DFT results

HfO$_6$Pb$_2$Sn (Fm$\bar{3}$m, No. 225) by DFT (r2SCAN) (remark: doubtful) => hole conductivity effective mass (directional harmonic mean) 0.829 m₀
ordered Hg$_{0.5}$Zn$_{0.5}$S (P6$_3$mc, No. 186) by DFT (r2SCAN) => hole conductivity effective mass (directional harmonic mean) 0.292 m₀
antifluorite diberyllium carbide, ε_[111] = -0.75%, uniaxial by DFT (PBEsol) => hole conductivity effective mass (directional harmonic mean) 0.297 m₀, ΔE vs. the undeformed cell 0.575 meV atom⁻¹, uniaxial stress (+ tensile, − compressive) -3.651 GPa
InO$_6$Sc$_3$ (Cm, No. 8) by DFT (PBEsol) => hole conductivity effective mass (directional harmonic mean) 3.362 m₀
GaP$_2$Y (P3m1, No. 156) by DFT (PBE) => hole conductivity effective mass (directional harmonic mean) 1.685 m₀
I$_6$LiSbTl$_2$ (Fm$\bar{3}$m, No. 225) by DFT (PBEsol) => hole conductivity effective mass (directional harmonic mean) 1.211 m₀
AlB$_3$N$_4$ (P$\bar{4}$m2, No. 115), +1.5% biaxial strain parallel to (110) by DFT (PBE) => hole conductivity effective mass (directional harmonic mean) 0.784 m₀, ΔE vs. the undeformed cell 5.634 meV atom⁻¹, average in-plane stress (σ$_{xx}$ + σ$_{yy}$)/2 (tensile > 0) 9.153 GPa
C$_2$SiZr (P3m1, No. 156), +0.8% biaxial strain parallel to (0001) by DFT (LDA) => hole conductivity effective mass (directional harmonic mean) 1.220 m₀
HfZr3O8 (P-4m2), +3% biaxial strain in the (001) plane by DFT (PBE) (remark: doubtful) => hole conductivity effective mass (directional harmonic mean) 1.367 m₀
Al$_2$N$_5$ScY$_2$ (R3m, No. 160), at the lattice parameters of ScIn$_2$Al$_2$N$_5$ by DFT (PBEsol) (remark: doubtful) => hole conductivity effective mass (directional harmonic mean) 2.612 m₀
ordered Cd$_{0.25}$Mg$_{0.5}$Zn$_{0.25}$S$_{0.75}$Se$_{0.25}$ (Cm, No. 8), -1.2% biaxial strain parallel to (001) by DFT (LDA) => hole conductivity effective mass (directional harmonic mean) 0.443 m₀, ΔE vs. the undeformed cell 1.302 meV atom⁻¹, average in-plane stress (σ$_{xx}$ + σ$_{yy}$)/2 (tensile > 0) -0.767 GPa
strontium aluminum tantalate (P4/mmm, No. 123), +0.75% biaxial strain parallel to (110) by DFT (r2SCAN) (remark: doubtful) => hole conductivity effective mass (directional harmonic mean) 1.278 m₀
rock salt caesium fluoride, at p = 1 GPa by DFT (r2SCAN) => hole conductivity effective mass (directional harmonic mean) 1.832 m₀
Fe$_3$InO$_6$ (R3, No. 146) by DFT (PBE) => hole conductivity effective mass (directional harmonic mean) 2.039 m₀, max. atomic spin moment m$_s$ 3.820 Bohr magnetons
Ba$_8$H$_2$OSb$_4$ (I4/mmm, No. 139), +2.4% biaxial strain parallel to (001) by DFT (PBEsol) => hole conductivity effective mass (directional harmonic mean) 0.297 m₀, ΔE vs. the undeformed cell 9.060 meV atom⁻¹, average in-plane stress (σ$_{xx}$ + σ$_{yy}$)/2 (tensile > 0) 1.739 GPa
rutile titania by DFT (r2SCAN) => hole conductivity effective mass (directional harmonic mean) 2.557 m₀; vs measured: TiO2 (anatase, I41/amd): hole mass = 0.8 m_e
ClScTe, 2D sheet, uniaxial strain of -1% parallel to the shortest primitive vector by DFT (r2SCAN) => hole conductivity effective mass (directional harmonic mean) 1.653 m₀, ΔE vs. the undeformed cell 0.249 meV atom⁻¹, uniaxial stress as force per unit width (positive for tension) -0.135 N/m
ordered Sn$_{1.5}$Si$_{1.5}$N$_4$ (Pm, No. 6), under biaxial strain of +2.4% in the (010) plane, other dimensions fixed by revTPSS (remark: doubtful) => hole conductivity effective mass (directional harmonic mean) 1.921 m₀
1:2 ordered perovskite barium calcium tantalate by DFT (PBEsol) (remark: doubtful) => hole conductivity effective mass (directional harmonic mean) 1.339 m₀
Al$_2$CaHfO$_6$ (Imm2, No. 44) by revPBE => hole conductivity effective mass (directional harmonic mean) 1.201 m₀
N$_8$Si$_3$Zr$_3$ (P$\bar{6}$, No. 174) by DFT (PBEsol) (remark: doubtful) => hole conductivity effective mass (directional harmonic mean) 3.219 m₀
ordered Sc$_{0.75}$In$_{0.25}$N (C2/m, No. 12), -1% biaxial strain parallel to (001) by DFT (PBEsol) => hole conductivity effective mass (directional harmonic mean) 0.407 m₀, ΔE vs. the undeformed cell 3.487 meV atom⁻¹, average in-plane stress (σ$_{xx}$ + σ$_{yy}$)/2 (tensile > 0) -4.670 GPa
stannic oxide, 2D sheet, uniaxial ΔL/L$_0$ = +2% along the in-plane direction orthogonal to a shortest lattice vector by rSCAN (remark: doubtful) => hole conductivity effective mass (directional harmonic mean) 3.528 m₀
Al$_3$AsP$_2$ (Pmm2, No. 25), sheared by +3.6% between the [001] and [100] axes by DFT (r2SCAN) => hole conductivity effective mass (directional harmonic mean) 0.339 m₀
ordered PbHf$_{0.5}$Ti$_{0.5}$S$_3$ (Pmm2, No. 25) by DFT (PBE) (remark: doubtful) => hole conductivity effective mass (directional harmonic mean) 0.622 m₀
In3AlP3As (P3m1), -0.75% uniaxial strain along [0001] by DFT (LDA) => hole conductivity effective mass (directional harmonic mean) 0.131 m₀
ordered Sn$_{0.25}$Ge$_{0.25}$Si$_{0.5}$O$_2$ (P1, No. 1), -1.2% biaxial strain parallel to (001) by DFT (PBEsol) (remark: doubtful) => hole conductivity effective mass (directional harmonic mean) 3.247 m₀
B$_2$NP (P$\bar{6}$m2, No. 187) by PBE+D3(BJ) => hole conductivity effective mass (directional harmonic mean) 0.104 m₀
CO$_8$Si$_3$ (C2, No. 5), -1.5% biaxial strain parallel to (001) by PBE+D3 => hole conductivity effective mass (directional harmonic mean) 2.140 m₀
ordered In$_{0.5}$Ga$_{0.5}$AlO$_3$ (R3, No. 146) by DFT (LDA) (remark: doubtful) => hole conductivity effective mass (directional harmonic mean) 1.572 m₀
ordered Sn$_{0.5}$Si$_{0.5}$O$_2$ (P2$_1$, No. 4), ε_[001] = +1.5%, uniaxial by DFT (r2SCAN) (remark: doubtful) => hole conductivity effective mass (directional harmonic mean) 5.115 m₀
InSeTeTl (Ima2, No. 46), under biaxial strain of +2% in the (010) plane, other dimensions fixed by DFT (PBEsol) => hole conductivity effective mass (directional harmonic mean) 0.357 m₀, ΔE vs. the undeformed cell 4.174 meV atom⁻¹, average in-plane stress (σ$_{xx}$ + σ$_{yy}$)/2 (tensile > 0) 1.283 GPa